Compound, Symmetry, Case, Theory, Density of electronic states g(E) within roughly 0.4 eV on either side of the Fermi level [states/eV per atom]
La₄Br₅Cl, No. 12, "neutral V_La center (next to 4 Br and 2 Cl), 30-atom host supercell", TM, 0.453